Calculated properties

Formula	System	Method	Remark	Surface excess energy per unit area relative to the parent crystal, averaged over both sides [J m⁻²]	Energy above the bulk monoclinic (P21/c) polymorph [meV per cation]	ΔE_vac (P+ surface minus P− surface) [eV]
vacuum-separated ZrO₂ (001) slab containing 5 cation planes and constructed from the non-centrosymmetric orthorhombic structure (space group Pca2_1)	bulk polarization along c, pristine surfaces, named by the polarization of the unrelaxed slab	r2SCAN on r2SCAN+rVV10 geometries	not checked against measurements; the film left that phase as it relaxed, and what it became depends on the search	1.521	556.9	-0.04